Simulation summary

titanium orthosilicate(110) (space group Imm2), thickness t = 9.7 Å | PBEsol | γ_surf: 1.29 J m⁻²
β-germanium nitride(0001), thickness t = 4.6 Å | PBEsol | γ_surf: 2.24 J m⁻²
N₃Nb₂Ti(010) (space group Cmcm), thickness t = 7.6 Å | r²SCAN | γ_surf: 2.22 J m⁻²
AlN (space group F-43m), (110) surface, 7.8 Å film | PBEsol+D3 (remark: doubtful: it includes the strain energy of another functional's geometry) | γ_surf: 2.84 J m⁻²
β-silicon nitride(0001), thickness t = 5.9 Å | LDA (remark: doubtful: it includes the strain energy of another functional's geometry) | γ_surf: 2.95 J m⁻²; vs measured: Si3N4 (phase not stated): mean surface energy 1.8 J/m² (clean powder surface)
CO₂Ti₂(100) (space group I4̄m2), thickness t = 9.8 Å | LDA (remark: doubtful: it includes the strain energy of another functional's geometry) | γ_surf: 1.24 J m⁻²
GaInPSb(112̄0) (space group P3m1), thickness t = 8.4 Å | MACE-MPA-0 (machine-learned potential) | γ_surf: 0.42 J m⁻²
Ni2CuSn (space group Ama2), (100) surface, 4.2 Å film | PBEsol | γ_surf: 1.37 J m⁻²